DFT results

Compound  System  Functional  Remark  Result
OH-functionalized amorphous HfO₂ (6.7 groups/nm²)  reaction O-H* + Si2Cl6 → O-Si(SiCl3)Cl2* + HCl (first ligand exchange; SiCl3 = trichlorosilyl), 1.19 nm² cell  r2SCAN+rVV10  one patch of a glass that a learned potential made; other bonds change too; the saddle covers only part of the step; charges from the smooth valence density  Bader atomic charge on the reacting O centre at the saddle point -1.48 e; Bader atomic charge on the reacting H centre at the saddle point 0.68 e; Bader atomic charge on the reacting Si centre at the saddle point 2.17 e; Bader atomic charge on the reacting Cl centre at the saddle point -0.72 e
α-cristobalite SiO₂(101) with 4.9 single Si-OH groups per nm²  reaction O-WCl4* + H2S → O-WCl3(SH)* + HCl (co-reactant's ligand exchange; following O-H* + WCl5 → O-WCl4* + HCl; the grafted W is bonded to one O and one OH of the surface), 1.63 nm² cell  r2SCAN+rVV10  the saddle may be that of another motion  Bader net atomic charge on the reacting O atom, transition state -1.47 e; Bader net atomic charge on the reacting W atom, transition state 2.36 e; Bader net atomic charge on the reacting Cl atom, transition state -0.32 e; Bader net atomic charge on the reacting S atom, transition state -0.43 e
fluorinated rutile SnO₂(110) with 4.7 terminal and 4.7 bridging F per nm²  etch step *SnF2 + HCl(g) → *SnF2-Cl + H (on 1 O) (HCl splitting its H-Cl bond), at a site with one Sn that starts bonded to O at 2.02, O at 2.02, O at 2.03, O at 2.03, F at 2.08 and F at 2.08 Å, 1.29 nm² cell  r2SCAN+rVV10  sensitive to the slab's thickness; charges from the smooth valence density  partial charge (Bader) on the reacting oxygen at the transition state -1.27 e; partial charge (Bader) on the reacting tin at the transition state 2.55 e; partial charge (Bader) on the reacting chlorine at the transition state -0.44 e; partial charge (Bader) on the reacting hydrogen at the transition state 0.57 e